Simulation summary

According to rev-vdW-DF2, CH2CCCH adsorbed on Rh(211) has a shortest adsorbate-to-substrate C–Rh bond distance of 1.96 Å, a length of the C–H bond in the adsorbed state of 1.10 Å and a longest intra-adsorbate C-C bond length of 1.43 Å.